Computed values

formula	system	method	remark	added area-specific resistance vs. the undoped boundary [fΩ m²]	RA [fΩ m²]	1 − T̄ (T̄ = mean electron transmission probability) [%]	Landauer G/A [×10¹⁵ S/m²]
tantalum at the symmetric [-111] tilt boundary Σ7 (321) of bcc molybdenum	substituting for Mo, 5.38 solute atoms per nm²	r2SCAN + Landauer transport	this method missed its lab check on pure metals' clean boundaries; the solute changed the boundary's structure; may not be converged	0.113	0.879	51.2	0.5818